Computed values

1. gas-phase reaction HfI4 + Si(OCH3)(OSiH3)3 → Hf(CH3O)I3 + SiI(OSiH3)3, second reactant: a molecular model of a methoxy group; surface modeled: silica: r2SCAN-D4//ωB97X-D3(BJ) (remark: not checked against measurements; another of the model's groups binds in the highest saddle, which may lie too low) activation enthalpy at 298 K relative to the separated reactants on the singlet surface 19.5 kJ mol⁻¹
2. gas-phase reaction HfCp2(OiPr)2 → HfCp2(OH)(OiPr) + propene: PBE0-D3(BJ) (remark: not checked against measurements) Δ‡H at 298 K (one step) 257.4 kJ mol⁻¹, entropy of activation at 298 K and 1 bar (one step) 11 J/(mol K)
3. reaction of BCl₃ with N₂H₄ to form BCl₂NHNH₂ and HCl in the gas phase: CCSD(T)//ωB97X-D3(BJ) (remark: the same calculation in ωB97M-V missed its lab check on activation energies) activation enthalpy at 298 K relative to the separated reactants on the singlet surface 5.8 kJ mol⁻¹
4. the gas-phase reaction Zn(NEtMe)2 + NH3 → Zn(NH2)(NEtMe) + HNEtMe: CCSD(T)//PBE0-D3(BJ) (remark: not checked against measurements; the saddle lies below the separated products; the barrier from the reactants' complex may be much higher) apparent enthalpy barrier of the single step at 298 K, relative to infinitely separated reactants -2.1 kJ mol⁻¹
5. gas-phase reaction Si(CH3)3(N(CH3)2) + Si(OH)(CH3)(OSiH3)2 → Si(CH3)(OSiH3)2(OSi(CH3)3) + HN(CH3)2, second reactant: a molecular model of a silanol beside a methyl; surface modeled: a low-k organosilicate: ωB97M-V//ωB97X-D3(BJ) (remark: not checked against measurements; part of the path wasn't followed, so the barrier may be higher) activation enthalpy at 298 K relative to the separated reactants on the singlet surface 23.3 kJ mol⁻¹
6. the gas-phase oxidative addition Rh(acac)(cod) + HI → RhH(acac)(cod)I, acac: acetylacetonate, cod: 1,5-cyclooctadiene: PBE0-D3(BJ)//ωB97X-D3(BJ) (remark: the same calculation in ωB97M-V missed its lab check on activation energies) activation enthalpy at 298 K relative to the separated reactants on the singlet surface -2.7 kJ mol⁻¹
7. gas-phase reaction TaCl5 + H2 → TaHCl4 + HCl: PBE0-D3(BJ) (remark: not checked against measurements; the saddle lies below the separated products) apparent enthalpy barrier of the single step at 298 K, relative to infinitely separated reactants 105.1 kJ mol⁻¹, entropy change from separated reactants to the transition state of one step (298 K, 1 bar) -110 J/(mol K)
8. gas-phase reaction MoCl4(PMe3)2 + NH3 → MoCl3(NH2)(PMe3)2 + HCl: r2SCAN-D4//PBE0-D3(BJ) (remark: not checked against measurements; the saddle lies below the separated products; a lower saddle may have been missed; the barrier from the reactants' complex may be much higher) apparent enthalpy barrier of the single step at 298 K, relative to infinitely separated reactants 47.2 kJ mol⁻¹
9. the gas-phase reaction Zr(NHiPr)(NMe2)3 → Zr(NH2)(NMe2)3 + propene: r2SCAN-D4//PBE0-D3(BJ) (remark: not checked against measurements) Δ‡H at 298 K (one step) 266.5 kJ mol⁻¹
10. gas-phase reaction Nb(CH3)3Cl2 → Nb(CH2)(CH3)Cl2 + CH4: CCSD(T)//PBE0-D3(BJ) (remark: the same calculation in ωB97M-V missed its lab check on main-group barriers) one-step enthalpy of activation, 298 K 137.4 kJ mol⁻¹
11. gas-phase reaction Al(iPr)3 → AlH(iPr)2 + propene: ωB97M-V//PBE0-D3(BJ) (remark: this method missed its lab check) Δ‡H at 298 K (one step) 115.8 kJ mol⁻¹, single-step barrier height in Gibbs free energy at 298 K and 1 bar 123 kJ mol⁻¹, single-step barrier height in Gibbs free energy at 500 K and 1 bar 126 kJ mol⁻¹, single-step barrier height in Gibbs free energy at 700 K and 1 bar 129 kJ mol⁻¹
12. gas-phase reaction Fe(acac)3 + HF → FeF(acac)2 + Hacac, acac: acetylacetonato: r2SCAN-D4//ωB97M-V (remark: not checked against measurements; a ground state's spin is unsure; the barrier from the reactants' complex may be much higher) apparent enthalpy barrier of the single step at 298 K, relative to infinitely separated reactants 19.3 kJ mol⁻¹
13. gas-phase protolysis Ir(MeCp)(chd) + HCl → Ir(chd)Cl + MeCpH, MeCpH: 1-methylcyclopentadiene, chd: 1,3-cyclohexadiene: r2SCAN-D4//ωB97X-D3(BJ) (remark: the same calculation in ωB97M-V missed its lab check on activation energies) activation enthalpy at 298 K relative to the separated reactants on the singlet surface 91.8 kJ mol⁻¹
14. the gas-phase reaction VCl4 + NH3 → VCl3(NH2) + HCl: ωB97M(2)//PBE0-D3(BJ) (remark: not checked against measurements; the barrier from the reactants' complex may be much higher) apparent enthalpy barrier of the single step at 298 K, relative to infinitely separated reactants 77.2 kJ mol⁻¹
15. gas-phase reaction AlH3 + HF → AlH2F + H2: ωB97M-V//PBE0-D3(BJ) (remark: not checked against measurements; the reactants first form a complex; the barrier from the reactants' complex may be much higher) apparent enthalpy barrier of the single step at 298 K, relative to infinitely separated reactants -35.5 kJ mol⁻¹, Gibbs free energy of activation at 298 K and 1 bar (one step, relative to separated reactants) 1 kJ mol⁻¹, Gibbs free energy of activation at 500 K and 1 bar (one step, relative to separated reactants) 26 kJ mol⁻¹, Gibbs free energy of activation at 700 K and 1 bar (one step, relative to separated reactants) 52 kJ mol⁻¹
16. the gas-phase reaction GaH3 + HF → GaH2F + H2: r2SCAN-D4//PBE0-D3(BJ) (remark: not checked against measurements; the barrier from the reactants' complex may be much higher) apparent enthalpy barrier of the single step at 298 K, relative to infinitely separated reactants -5.5 kJ mol⁻¹
17. gas-phase reaction SiH3(NsBu2) + NH3 → SiH2(NH2)(NsBu2) + H2: CCSD(T)//PBE0-D3(BJ) (remark: not checked against measurements; the barrier from the reactants' complex may be much higher) apparent enthalpy barrier of the single step at 298 K, relative to infinitely separated reactants 159.1 kJ mol⁻¹
18. the gas-phase protolysis MoOCl4 + CH3CH(CH3)OH → MoO(CH3CH(CH3)O)Cl3 + HCl: PBE0-D3(BJ)//ωB97X-D3(BJ) (remark: the same calculation in ωB97M-V missed its lab check on activation energies) activation enthalpy at 298 K relative to the separated reactants on the singlet surface -9.2 kJ mol⁻¹
19. bimolecular gas-phase abstraction step CH₃ + InF₃ → CH₃F + InF₂: PW6B95-D3(BJ)//ωB97X-D3(BJ) (remark: the same calculation in ωB97M-V missed its lab check on activation energies) doublet TS enthalpy relative to isolated reactants (T = 298 K) 39.5 kJ mol⁻¹
20. the gas-phase abstraction NbCl5 + CH3 → NbCl4 + CH3Cl: PBE0-D3(BJ)//ωB97X-D3(BJ) (remark: the same calculation in ωB97M-V missed its lab check on activation energies) doublet TS enthalpy relative to isolated reactants (T = 298 K) 6.5 kJ mol⁻¹
21. gas-phase reaction SiH3N(C(CH3)(NCH3))(CH3) → HMe-amd + SiH2, HMe-amd: N,N'-dimethylacetamidine: PBE0-D3(BJ) (remark: the same calculation in ωB97M-V missed its lab check on main-group barriers; the saddle lies below the separated products) one-step enthalpy of activation, 298 K 126.3 kJ mol⁻¹, activation entropy at 298 K and 1 bar (one step) -6 J/(mol K)
22. the gas-phase reaction cyclo[CH2CH2CH2CH2CH2CH2CHCH] → cyclo[CH2CH2CH2CH2CHCHCHCH] + H2: r2SCAN+rVV10//PBE0-D3(BJ) (remark: the same calculation in ωB97M-V missed its lab check on main-group barriers) one-step enthalpy of activation, 298 K 238.3 kJ mol⁻¹
23. gas-phase abstraction Ru(C2H5)Cp(CO)2 + NH2 → Ru(CH3CH)Cp(CO)2 + NH3: PW6B95-D3(BJ)//ωB97X-D3(BJ) (remark: the same calculation in ωB97M-V missed its lab check on activation energies) doublet TS enthalpy relative to isolated reactants (T = 298 K) -0.5 kJ mol⁻¹
24. gas-phase reaction V(OMe)4 → VH(OMe)3 + HCHO: CCSD(T)//PBE0-D3(BJ) (remark: not checked against measurements; the saddle lies below the separated products) Δ‡H at 298 K (one step) 217.7 kJ mol⁻¹
25. gas-phase reaction TaH5 + H2O → TaH4(OH) + H2: ωB97M(2)//PBE0-D3(BJ) (remark: not checked against measurements; the reactants first form a complex; the barrier from the reactants' complex may be much higher) apparent enthalpy barrier of the single step at 298 K, relative to infinitely separated reactants -48.3 kJ mol⁻¹
26. gas-phase reaction Al(OiPr)3 + H2S → Al(OiPr)2(SH) + iPrOH: PBE0-D3(BJ) (remark: not checked against measurements; the saddle lies below the separated products; the reactants first form a complex; the barrier from the reactants' complex may be much higher) apparent enthalpy barrier of the single step at 298 K, relative to infinitely separated reactants -38.0 kJ mol⁻¹, entropy change from separated reactants to the transition state of one step (298 K, 1 bar) -154 J/(mol K)
27. gas-phase addition Nb((CH3)3CN)(N(CH3)2)3 + H2 → NbH((CH3)3CNH)(N(CH3)2)3: ωB97M-V//ωB97X-D3(BJ) (remark: not checked against measurements) activation enthalpy at 298 K relative to the separated reactants on the singlet surface 132.3 kJ mol⁻¹
28. the gas-phase reaction Zn(N(CH3)2)(C2H5) → ZnH(N(CH3)2) + C2H4: RPBE//PBE0-D3(BJ) (remark: the same calculation in ωB97M-V missed its lab check on main-group barriers) one-step enthalpy of activation, 298 K 196.2 kJ mol⁻¹
29. the gas-phase reaction WF6 + cyclo[OSiH2OSiH2] → W(OSiH2OSiH2F)F5, second reactant: a molecular model of a siloxane ring of two Si; surface modeled: silica: r2SCAN-D4//ωB97X-D3(BJ) (remark: not checked against measurements) activation enthalpy at 298 K relative to the separated reactants on the singlet surface -6.5 kJ mol⁻¹
30. gas-phase reaction AlCl2(O2CH) → AlHCl2 + CO2: CCSD(T)//PBE0-D3(BJ) (remark: not checked against measurements) Δ‡H at 298 K (one step) 193.6 kJ mol⁻¹
31. the gas-phase reaction GaH2(SH) → GaH + H2S: PBE0-D3(BJ) (remark: not checked against measurements) Δ‡H at 298 K (one step) 220.2 kJ mol⁻¹, entropy of activation at 298 K and 1 bar (one step) 14 J/(mol K)
32. the gas-phase ligand exchange AlF3 + Si2H6 → AlHF2 + SiH3SiH2F: r2SCAN-D4//ωB97X-D3(BJ) (remark: not checked against measurements; the saddle lies below the separated products) activation enthalpy at 298 K relative to the separated reactants on the singlet surface 23.9 kJ mol⁻¹